Computed values

We ran r²SCAN on La2YAg5 (space group I4/mmm) and found that its maximum ρλ over the transport axes is 21.9 ×10⁻¹⁶ Ω m².
When lanthanum zirconium phosphide (LaZrP₂) (space group R-3m) is calculated with r²SCAN, the maximum ρλ over the transport axes is 17.6 ×10⁻¹⁶ Ω m².